According to r2SCAN+rVV10, RuAuF7 (space group P-1, #2) has a formation enthalpy of -1.58 eV per atom.
According to r2SCAN+U, CrF3 (space group I4/mcm) has a formation enthalpy of -3.02 eV per atom. When CrF3 (R-3c) is measured, the formation enthalpy is -266.1 kcal/mol.
At the r²SCAN level, Ge3N4 (space group P21/m) shows a formation enthalpy of 0.24 eV per atom. Experimentally, Ge3N4 (phase not stated) has a formation enthalpy of -68.2 kJ/mol (298 K).
At the r2SCAN+rVV10 level, SnCu2PS4F (space group P21, #4) shows a formation enthalpy of -0.70 eV per atom.
According to r2SCAN+rVV10, Mo2Cu2Te5 (space group P-3, #147) has a formation enthalpy of -0.18 eV per atom.
At the r²SCAN level, RaAt2 (space group Fm-3m, #225) shows a formation enthalpy of -1.78 eV per atom.
At the r2SCAN+rVV10 level, MoMg2Se3 (space group P1, #1) shows a formation enthalpy of -1.14 eV per atom.
According to r2SCAN+rVV10, BiNi3S (space group Pmma, #51) has a formation enthalpy of -0.12 eV per atom.
At the r2SCAN+rVV10 level, Ge5Te3 (space group P-3m1, #164) shows a formation enthalpy of -0.04 eV per atom.
According to HSEsol, Be4Ge5As6Te (space group F-43m) has a formation enthalpy of -0.24 eV per atom.
At the r²SCAN level, AuNi2Fe (space group P-1, #2) shows a formation enthalpy of -0.05 eV per atom.
At the r²SCAN level, Be2Cu2O5 (space group P1, #1) shows a formation enthalpy of -1.62 eV per atom.
According to r²SCAN, Pt2TiSc (space group Pmmn, #59) has a formation enthalpy of -1.16 eV per atom.
According to r2SCAN+rVV10, Ga3Cd2P3Se2 (space group Imm2, #44) has a formation enthalpy of -0.55 eV per atom.
According to r2SCAN+rVV10, TiGa2S5 (space group C2/m, #12) has a formation enthalpy of -1.02 eV per atom.
At the GGA-PBEsol level, ZnFe8Nb3 (space group P3m1, #156) shows a formation enthalpy of -0.15 eV per atom.